Computed values

Task: estimate the rev-vdW-DF2//r2SCAN+rVV10 result for the reaction Br(g) → Br(surface) on initially bare Ru(0001), after adsorbing 4.0 Br per nm² (0.76 nm² cell) (remark: r2SCAN+rVV10 missed its lab check).
Answer: mean reaction energy (from zero up to this coverage) -3.73 eV

Q: What does scalar-relativistic CCSD(T) give for an isolated pair of neutral Sc atoms (lowest electronic state found, spin-unrestricted) (remark: unlike r2SCAN's)?
A: The net number of unpaired spins (0.9 Å apart) is 2, the net number of unpaired spins (1.4 Å apart) is 0.00, the net number of unpaired spins (1.5 Å apart) is 0.00, the net number of unpaired spins (1.6 Å apart) is 0.00, the net number of unpaired spins (2 Å apart) is 0.00 and the net number of unpaired spins (2.2 Å apart) is 0.00.

Q: What does B3LYP-D4/C-PCM give for the Hf-N bond-breaking reaction in wet etching of an oxidized hafnium nitride surface (modeled as the cluster Hf(OH)3-NHHf(OH)3) by aqueous H3PO4 (3 additional explicit H₂O, etchant at 1 mol L⁻¹, path starting with binding of the new group at the metal center) (remark: this method missed its lab check; rough, as its top isn't a saddle; the metal has fewer neighbors than in many solids, so may react far more easily than its film; the metal may hold too few waters; ωB97M-V's barriers on metals are below measured ones; forms with a further bridge, which can be much lower, were left out)?
A: The Gibbs energy rise at 25 °C (between the two points that set ωB97M-V's barrier) is 53.0 kJ/mol.

Task: estimate the transition-state theory on ωB97M-V//r2SCAN+rVV10 result for the reaction O-H* + MoO2Cl2 → O-MoO2Cl* + HCl at a full inhibitor layer of dichlorodimethylsilane (bound by SiMe2Cl2 + H* → SiC2H6Cl* + HCl; 2.8 per nm²) on amorphous SiO2 with 4.1×10¹⁴ OH/cm² (supercell area 1.45 nm², p_gas = 10 Pa) (remark: not checked against measurements; one patch of a glass that a learned potential made; the slab has a lower form; with estimated vibrations).
Answer: log10 of the net rate per site in s⁻¹, ignoring competing reactions (250 °C) -5.1, log10 of the net rate per site in s⁻¹, ignoring competing reactions (400 °C) -4.1 and log10 of the net rate per site in s⁻¹, ignoring competing reactions (550 °C) -3.5

Task: estimate the HSE result for interstitial O near the interface of amorphous HfO2 on amorphous InGaZn4O7 (7.1 Å into the amorphous InGaZn4O7 from interface 1, bonded to 1 In + 1 O + 1 Zn at charge 0, bonded to 1 Ga + 1 In + 1 Zn at charge -2, Fermi level at the VBM of amorphous InGaZn4O7, against O2 molecules) (remark: one site in one model; the defect moves or rebonds away from this site; not checked against measurements).
Answer: formation energy (charge -1) 2.96 eV

Q: What does HSE give for Ga_Te defect in a free-standing GaTe monolayer (remark: such sites, shapes and spins missed their lab check)?
A: The net spin moment (charge +2) is 1 μB, the net spin moment (charge 0) is 1 μB and the net spin moment (charge -1) is 0.0 μB.

Q: What does transition-state theory on optB88-vdW//r2SCAN+rVV10 give for methoxo(methyl)bis(methylcyclopentadienyl)hafnium adsorbed on amorphous Si3N4 with 4.3 NH2 and 4.3 NH per nm² (1.16 nm² cell, gas at 10 Pa) (remark: not checked against measurements; one patch of a glass that a learned potential made; the slab has a lower form)?
A: The log10 of the equilibrium fractional coverage by the intact molecule, ignoring reactions (250 °C) is -4.8.

Q: What does LAK ΔSCF on r2SCAN geometries give for an O atom (neighbours Zn at 1.86 Å (which has 3 O), Zn at 1.93 Å (4 O), In at 2.05 Å (5 O)) in low-density amorphous InGaZnO4 (4.75 g/cm³) (no defects, quench #1) (remark: not checked against measurements; a learned potential made the glass)?
A: The core-level O 1s binding-energy shift (relative to its element's mean in the defect-free film) is -0.16 eV.

Q: What does HSE06-D3//r2SCAN+rVV10 give for Zn(iPr)2 adsorbed on hydroxylated α-Al2O3(0001), with 15.3 bridging OH per nm² (coverage 0.73 per nm², intact) (remark: not checked against measurements)?
A: The adsorption energy (negative if bound) is -1.03 eV.

Task: estimate the r2SCAN + T-matrix and Boltzmann transport result for a Fe-for-B substitution in cubic AsB [F-43m] (uncharged, spin magnetic moment 1 μB) (remark: this method missed its lab check; leaves out scattering by the defect's spin or reorientation; rough, as its spin state depends on the k-points).
Answer: lattice thermal conductivity at 300 K (1e17 defects/cm³) 1410 W/(m K), lattice thermal conductivity at 300 K (1e18 defects/cm³) 1120 W/(m K), lattice thermal conductivity at 300 K (1e19 defects/cm³) 427 W/(m K) and lattice thermal conductivity at 300 K (1e20 defects/cm³) 80.9 W/(m K)

Q: What does r2SCAN on r2SCAN+rVV10 geometries give for a surface W atom (bonded to 10 W, and to O of the adsorbate; level with the adsorbate-free surface's top heavy atom; one of 2 alike) beside reacted CO2 (split into CO (on W) and O (on W)) on clean W(110) surface (at a coverage of 0.88/nm²) (remark: other products may be lower)?
A: The Bader charge of W (ground state) is 0.31 e, the Bader charge of W (with the core hole, counting its charge) is -0.25 e and the range of the initial-state W 4f7/2 shifts over the like atoms (highest less lowest) is 0.23 eV.

Q: What does ωB97M-V//PBE0-D3(BJ) give for the gas-phase reaction TeH(vinyl) → Te + C2H4 (remark: not checked against measurements; the products need a change of spin)?
A: The activation enthalpy at 298 K (one step) is 134.5 kJ/mol, the Gibbs energy of activation at 298 K and 1 bar (one step) is 138 kJ/mol, the Gibbs energy of activation at 500 K and 1 bar (one step) is 140 kJ/mol and the Gibbs energy of activation at 700 K and 1 bar (one step) is 143 kJ/mol.

Q: What does PBE0-D3(BJ) on r2SCAN+rVV10 geometries give for one Ne atom in AlN (amorphous) (lowest-energy interstitial site of one cell, centre 2.34 Å from the nearest pristine host atom, shortest contact with the host Ne···Al 2.41 Å) (remark: not checked against measurements; a learned potential made the glass)?
A: The solution energy (from the free gas, negative if bound) is 1.27 eV.

Q: What does r2SCAN+rVV10 give for the removal of one surface atom as SiF4(g) on Si(100)-(2×1) with one OH and one H on each dimer, all OH on the same side of the dimer row, after replacing 3.4 OH per nm² by F (lateral cell area of 1.18 nm²) (remark: not checked against measurements; an upper bound)?
A: The removal energy (at the easiest site found, with any ligands taken from the surface) is 5.02 eV.

Task: estimate the r²SCAN result for a Ga atom (bonded to 4 O; 3.38 Å from the defect) at interstitial H (charge -1; as a hydroxyl; nearest metals Ga at 2.3 Å, Zn at 2.5 Å, Ga at 2.8 Å, Zn at 2.8 Å and Ga at 2.9 Å) in amorphous indium gallium zinc oxide with an atomic ratio of In:Ga:Zn = 1:3:2 (remark: such values missed their lab check; a learned potential made the glass; metals trap two of the electrons, and in HSE06 such forms are almost never as stable as charge +1).
Answer: quadrupole coupling C_Q of ⁷¹Ga 24.9 MHz and field-gradient asymmetry η 0.58

Q: What does transition-state theory on r2SCAN+rVV10 give for tetrakis(dimethylamido)hafnium adsorbed on a full inhibitor layer of ethanol (bound by EtOH + OH* → C2H5O* + H2O; 5.6 per nm²), less one molecule per cell, on Cu2O(100) surface bearing 5.6 bridging OH groups per nm², representing the native oxide of copper (lateral cell area: 1.43 nm²) (remark: not checked against measurements; with estimated vibrations)?
A: The log10 of the rate constant of molecular desorption in s⁻¹ (150 °C) is 12.3.

Task: estimate the DD-RSH-CAM result for a Sn-for-Al substitution in cubic AlSb (remark: a lower state may be missing; a charge may not be stable; this method missed its lab check on levels).
Answer: emission width at 300 K (hole capture at charge 0) 0.21 eV

Task: estimate the HSE result for a Si vacancy neighboring an O-for-C substitution in 4H-CSi (4H polytype, charge 0, spin 1, on the hexagonal site of C and the quasi-cubic site of Si, about Cs symmetry, nucleus: C with 3 Si at 1.82 to 1.83 Å, 3.3 Å from the atom with the most spin).
Answer: isotropic ¹³C hyperfine coupling a 66.2 MHz, axial ¹³C hyperfine coupling b (A∥ = a + 2b) 18.6 MHz, net spin on the atom (in its Voronoi cell) 0.429 electrons, net s spin on the atom (in its PAW sphere) 0.025 electrons and net p spin on the atom (in its PAW sphere) 0.216 electrons

Q: What does LAK on r2SCAN geometries give for a Zn atom (bonded to 5 O at 1.89 to 2.40 Å) in amorphous indium gallium zinc oxide with an atomic ratio of In:Ga:Zn = 3:1:2 (no defects, quench #2) (remark: such values missed their lab check; a learned potential made the glass)?
A: The quadrupole coupling C_Q of ⁶⁷Zn is -27.4 MHz.

Q: What does ωB97X-D3(BJ) give for gaseous AlMe2(nBu)⁺ (doublet, cation of: butyldimethylaluminium)?
A: The zero-point energy is 5.242 eV.

Q: What does LAK on r2SCAN geometries give for a Ga atom (bonded to 5 O; 2.08 Å from the defect) at an O vacancy holding one H (charge +1; as H on metal; the missing O was bonded to 1 In and 3 Ga; nearest metals Ga at 2.1 Å, Ga at 2.1 Å, In at 2.2 Å, Ga at 2.4 Å and Ga at 3.2 Å) in amorphous In-Ga oxide (In:Ga = 1:2) (remark: such values missed their lab check; a learned potential made the glass)?
A: The quadrupole coupling C_Q of ⁷¹Ga is 13.3 MHz.

Q: What does rev-vdW-DF2//r2SCAN+rVV10 give for the reaction MoCl5 → MoCl4* + Cl* at a full inhibitor layer of aniline (bound by aniline + OH* → C6H6N* + H2O; 2.7 per nm²) on amorphous MoO3 with 4.1 OH/nm² (model of the native oxide on Mo) (lateral cell area: 1.46 nm²) (remark: not checked against measurements; a structure isn't fully relaxed; from a constrained structure, not a true saddle; one patch of a glass that a learned potential made)?
A: The transition-state energy (relative to the separated reactants) is -0.70 eV, the activation barrier (from the adsorbed state) is 0.33 eV and the shift of the transition-state energy by the inhibitor (inhibited less uninhibited surface, each at its best site) is 0.04 eV.

Task: estimate the HISS result for C on O's site in monoclinic HfO2 [P21/c] (on the O site with 3 Hf neighbours at a mean 2.08 Å, net spin 1 μB at charge +5 and 0 μB at charge +4) (remark: it has rearranged away from the named sites; one charge is never the lowest (negative U); the host also self-traps holes; such values missed their lab check).
Answer: vertical photoionization energy (hole release from charge +5) 5.13 eV

Q: What does r2SCAN+rVV10 give for wurtzite Al0.67Sc0.33N with Si on 12.5% of the cation sites and compensating vacancies on 4.17% of the cation sites (stress-free, one quasi-random Al24Sc16Si6N48 cell)?
A: The mean Born effective charge of N (perpendicular to c) is -2.75 e and the mean Born effective charge of N (along c) is -2.90 e.

Q: What does HSE06 on r2SCAN+rVV10 geometries give for Ti-doped m-Hf0.5Zr0.5O2 (P21/c), 6.25 cat% Ti (εxx = εyy = -2% referred to the polar phase's (111) plane, this phase's own lowest-energy orientation, one SQS realization, Hf15Zr15Ti2O64) (remark: not checked against measurements; the monoclinic phase is strongly distorted)?
A: The energy relative to the polar Pca21 film is -38.0 meV per formula unit.

Q: What does ωB97M-V/C-PCM//B3LYP-D4 give for the aqueous cleavage of the Si-O bond of Si(CH3)2(OH)-OSiH3 (a cluster model of a low-k organosilicate) by HF (3 further explicit waters, etchant at 1 mol/L, associative path) (remark: this method missed its lab check)?
A: The Gibbs energy of the reactant complex relative to the separated reactants (25 °C) is 24.1 kJ/mol, the Gibbs energy of the first transition state relative to the separated reactants (Si-F forms and 3 H transfers, 25 °C) is 95.1 kJ/mol, the Gibbs energy of the first intermediate relative to the separated reactants (adduct, 25 °C) is 78.5 kJ/mol, the Gibbs energy of the second intermediate relative to the separated reactants (adduct, 25 °C) is 84.3 kJ/mol and the Gibbs energy of the product complex relative to the separated reactants (25 °C) is 11.4 kJ/mol.

Q: What does B2GP-PLYP-D3(BJ)//ωB97X-D3(BJ) give for the reaction HfHCl2(g) → HfCl2(g) + H(g) (remark: not checked against measurements; spin-contaminated)?
A: The bond dissociation energy at 0 K is 2.97 eV.

Task: estimate the PW6B95-D3(BJ)//ωB97X-D3(BJ) result for the gas-phase abstraction Ir(EtCp)(chd) + CH3 → Ir(cyclo[C(CHCH3)CHCHCHCH])(chd) + CH4 (chd: 1,3-cyclohexadiene) (remark: the same calculation in ωB97M-V missed its lab check on activation energies).
Answer: activation enthalpy at 298 K (from separated reactants, doublet path) 27.3 kJ/mol

Task: estimate the transition-state theory on rev-vdW-DF2//r2SCAN+rVV10 (no better than guessing on published processes) result for the initial uptake of bis(ethylbenzene)molybdenum after the inhibitor pyridine (100 Pa; a full layer wherever it stays) on bare Mo(110) versus amorphous Si3N4 with 4.3 NH2 and 4.3 NH per nm² (precursor at 10 Pa) (remark: this method missed its lab check on sticking probabilities; first steps on ideal surfaces, not a film's selectivity; one patch of a glass that a learned potential made; the slab has a lower form; this approach missed its lab check on selectivity; uptake on Mo(110) may be too high; uptake on Si3N4 is rough).
Answer: log10 of the uptake rate on Mo(110) over that on Si3N4 (150 °C) 0.3, log10 of the uptake rate on Mo(110) over that on Si3N4 (250 °C) 0.4 and log10 of the uptake rate on Mo(110) over that on Si3N4 (350 °C) 0.5

Task: estimate the r2SCAN with HSE06 band edges + a polaron self-interaction correction result for a Mg-for-Ti substitution in tetragonal O3PbTi [P4mm].
Answer: zero phonon line (electron capture at charge -1) 2.77 eV, relaxation energy (electron capture at charge -1) 0.82 eV, mean phonon energy (electron capture at charge -1) 44 meV, lower bound on the Huang Rhys factor (electron capture at charge -1) 18.6, classical barrier to nonradiative capture (electron capture at charge -1) 1.17 eV and emission width at 300 K (electron capture at charge -1) 0.54 eV

Task: estimate the BEEF-vdW on rev-vdW-DF2 geometries result for an ordered monolayer of the thiol C12H26S (R-SH → RS* + H*, R = dodecyl, H* on a surface anion) on TiO2 (anatase, (101) surface, no adsorbates) (5.17 molecules/nm², 2 per cell) (remark: this kind of calculation missed its lab check; such changes were mostly too negative; protons moved, so the layer isn't quite the equation's product).
Answer: change in work function on coating (the step in the vacuum level, with no band bending) -1.25 eV

Q: What does optB88-vdW//rev-vdW-DF2 give for the reaction CoO(tmeda)* → Co(tmeda)* + O* on Co(0001) (tmeda: tetramethylethylenediamine) (remark: this method puts whole depositions too far uphill)?
A: The reaction energy (each species adsorbed separately) is -0.06 eV.